First-principles data

SrLi2GeTe4 (I-42m, tetragonal) by perturbation theory (r2SCAN) → electronic permittivity, as AMSET was given it 6.9
Cu2CaO4 (I41/a, tetragonal) by perturbation theory (r2SCAN+U) → electronic permittivity, as AMSET was given it 7.9